Simulation summary

At the PW91 level, the (112̄0) rhombohedral B₂NP surface (R3m, #160) (7.2 Å film) (remark: doubtful: it includes the strain energy of another functional's geometry) shows a surface energy of 0.54 J/m2.
According to revPBE, α-Ga₂O₃ (remark: doubtful: it includes the strain energy of another functional's geometry) has a formation enthalpy of -1.61 eV/atom. Experimentally, Ga2O3 (monoclinic, C2/m) has a formation enthalpy of -1089.1 kJ/mol, or -2.2576 eV/atom (298 K).
At the DFT (r2SCAN) level, neutral Liᵢ in cubic GeC₇ (P4̄3m, #215) (64-atom cell, Ge-rich) (remark: doubtful: it includes the strain energy of another functional's geometry) shows a defect formation enthalpy ΔHf of 5.33 eV.
At the DFT (PBEsol) level, an isolated sheet of NbWTe₄ (niobium tungsten telluride) (under +3% of biaxial strain in its plane) shows a WF of 5.08 eV.
At the PBE+D3(BJ) level, the (001) monoclinic SnGeSi surface (C2/m, #12) (5.3 Å film, hydrogen-capped) shows a theoretical energy gap of 1.29 eV.
At the DFT (PBEsol) level, monoclinic Mg₂Zn₅CdO₈ (magnesium zinc cadmium oxide) (Pm, #6) shows an average volume per atom of 12.3 Å³ per atom.
At the DFT (PBEsol) level, O substituting for N (site 2 of 4) in Si2GeN4 (P21/m) (1 in 16) shows a unit-cell parameter a of 7.758 Å, a length of lattice vector b of 2.978 Å, a length of lattice vector c of 7.814 Å, a mean dopant–neighbour distance over the 3 closest atoms of 1.819 Å and a relative variation of the volume per atom of 1.335 %.
At the HSE06@PBE level, a neutral Se interstitial in Cd2Zn3S4Se (R3m) (40-atom cell) shows a theoretical width of the largest electronic gap close to EF of 1.621 eV and a theoretical energy gap between occupied and unoccupied states of 1.621 eV.
At the PBE+D3 level, neutral V_O (site 3 of 3) in orthorhombic Sn₃GeO₈ (Immm, #71) (24-atom cell, from the pure elements) (remark: doubtful: it includes the strain energy of another functional's geometry) shows a defect formation enthalpy ΔHf of 3.54 eV.
At the DFT (PBEsol) level, the (100) alpha-cristobalite GeO₂ surface (5.0 Å film) shows an avg. NN distance rNN of 1.761 Å, a geometric slab thickness excluding atomic radii of 2.235 Å and a minimum interatomic distance of 1.747 Å.
At the PBEsol0 level, N substituting for O (site 2 of 3) in ZrTi3O8 (C222) (1 in 24) shows a theoretical energy gap between occupied and unoccupied states of 3.094 eV, a net spin magnetization integrated over the cell of 1 μ_B and a max. atomic spin moment ms of 0.621 μ_B.
According to rev-vdW-DF2, CdZnP2S6 (C2) has a theoretical energy gap of 1.92 eV.
At the DFT (PBE) level, the (111) bcc Fe surface (Im3̄m, #229) (4.9 Å film) shows a surface energy of 2.75 J/m2. In experiments on Fe (Im-3m), the mean surface energy is 2 J/m² (rounded value).
At the DFT (PBE) level, neutral V_Ti (site 2 of 3) in monoclinic TiSiO₄ (P2, #3) (36-atom cell) shows a net spin magnetization integrated over the cell of 2 μ_B and a max. atomic spin moment ms of 0.288 μ_B.
At the DFT (LDA) level, the (100) tetragonal intermetallic PtNi₂ surface (I4/mmm, #139) (4.0 Å film) (remark: doubtful: the cell's symmetry or starting geometry may have kept it from a lower structure) shows a surface energy of 2.65 J/m2.
At the Stillinger-Weber (force field) level, orthorhombic Cd₄Se₂STe (Amm2, #38) shows a transverse wave speed cT in a polycrystalline solid of 2.278 km/s and a Debye temperature from elastic constants of 247.1 K.
According to optB86b-vdW, orthorhombic intermetallic Au₂AgSn (Cmcm, #63) has a density of states within about 0.2 eV of the Fermi energy of 0.299 states/eV per atom.
According to DFT (PBE), the (112̄0) trigonal TiSi₃C₄ surface (P3m1, #156) (7.8 Å film) has an avg. NN distance rNN of 1.862 Å, a geometric slab thickness excluding atomic radii of 6.651 Å and a minimum interatomic distance of 1.770 Å.
According to RPBE, orthorhombic K₂PdAs₂ (potassium palladium arsenide) (Cmcm, #63) (remark: doubtful: it includes the strain energy of another functional's geometry) has a formation enthalpy of -0.50 eV/atom.
At the DFT (PBE) level, tetragonal Pd₂GeSi (P4/mmm, #123) shows an average volume per atom of 15.5 Å³ per atom.
At the DFT (PBEsol) level, Cu_Zn in hexagonal intermetallic ZnAg₃ (P6₃/mmc, #194) (25% Cu) shows a density of states within about 0.4 eV of the Fermi energy of 0.286 states/eV per atom.
According to MACE-MPA-0 (machine-learned potential), hexagonal intermetallic LuHf₂Zr (P6̄m2, #187) has an average volume per atom of 24.1 Å³ per atom.
At the HSE06@PBE level, Ga2AlAs3 (Cmc21) shows a theoretical energy gap of 1.65 eV.
At the revPBE level, the (001) FeB-type HfSi surface (Pnma, #62) (5.2 Å film) shows a density of states within about 0.2 eV of the Fermi energy of 0.908 states/eV per atom.
At the PW91 level, the (001) monoclinic TiZrSiGe surface (P2₁/m, #11) (13.6 Å film) (remark: doubtful: it includes the strain energy of another functional's geometry) shows a surface energy of 2.40 J/m2.
According to rev-vdW-DF2, an isolated sheet of rhombohedral BiSnSbTe₄ (R3m, #160) (2 layers) (remark: doubtful) has an ionization potential of 5.03 eV.
At the DFT (PBEsol) level, N substituting for Ge in GeSi7 (R3m) (1 in 4) shows a substitution energy of 1.08 eV.
At the DFT (LDA) level, trigonal ZnMgSSe (P3m1, #156) shows a theoretical energy gap of 1.52 eV.
At the DFT (PBE) level, a neutral Sc vacancy (site 2 of 2) in Sc4YN5 (C2/m) (50-atom cell) (remark: doubtful) shows a net spin magnetization integrated over the cell of 0.947 μ_B.
At the SevenNet-l3i5+D3(BJ) (machine-learned potential) level, rhombohedral GaCuPCl (R3m, #160) (remark: without LO-TO splitting) shows a highest-frequency Γ mode without LO–TO splitting of 366 cm-1.
At the DFT (PBE) level, the (111) fluorite-type CoSi₂ surface (Fm3̄m, #225) (15.3 Å film) shows a WF of 4.99 eV. In experiments on CoSi2 (Fm-3m), the work function is 4.55 eV (polycrystal).
At the DFT (PBE) level, the (001) face of monoclinic Ti₃Te₄ (titanium telluride) (C2/m, #12) (18.6 Å film) shows an avg. NN distance rNN of 2.705 Å, a geometric slab thickness excluding atomic radii of 17.87 Å and a minimum interatomic distance of 2.567 Å.